First-principles data

Calculations on TaPBr (P-6m2, #187) with r2SCAN meta-GGA (remark: doubtful) yield a density of states within about 0.2 eV of the Fermi energy of 0.291 states/eV per atom.
With GLLB-SC, we obtain for alpha-aluminium fluoride a calculated Eg of 13.71 eV. Experiment gives it a band gap of 11.0 eV (approximate value).
With CHGNet 0.3.0 (machine-learned potential), we obtain for the Y-Fe-Cu compound YFeCu (Imma, #74) (+2% (001) biaxial strain) a mean atomic volume of 16.7 Å³/atom.
Calculations on InGa3Se2S2 (P3m1, #156) (uniaxially strained by +1.5% along [1-100]) with PBE+D3(BJ) yield a mean atomic volume of 24.4 Å³/atom.
Calculations on Si2CGe (P-4m2, #115) with LAK yield a density of states within about 0.2 eV of the Fermi energy of 0.117 states/eV per atom.
With r2SCAN+rVV10, we obtain for the potassium tantalum niobium oxide K2TaNbO6 (C2, #5) a mean atomic volume of 15.6 Å³/atom.
With DFT (PBE), we obtain for the Fe-Ru-Ni compound Fe2RuNi (P2/m, #10) (keeping the Fe2CoNi lattice) a total magnetic moment per atom of 0.89 μB per atom.
Calculations on Hf2Nb2TiC5 (R3m) with SevenNet-l3i5 (machine-learned potential) yield a formation energy of -0.81 eV atom⁻¹.
With DFT (PBEsol), we obtain for ZrSi3O8 (P3, #143) (at a pressure of 1.5 GPa) a mean atomic volume of 17.5 Å³/atom.
With r2SCAN+rVV10, we obtain for Sn2PtS5Se (P3m1) (+1% uniaxial strain along [0001], other dimensions held) a calculated minimum direct band gap of 1.571 eV.
With GW (G0W0 from PBE), we obtain for tetragonal PTO (remark: doubtful: the step to a band edge, which was taken from another method's bands, may not hold here) a calculated minimum direct band gap of 3.936 eV.
Calculations on the hafnium niobium nitride HfNb5N6 (P-6m2, #187) with PET-MAD-S 1.6 (machine-learned potential) yield a lowest optical-branch frequency at the BZ center (negative for an imaginary mode) of 76.77 cm^-1.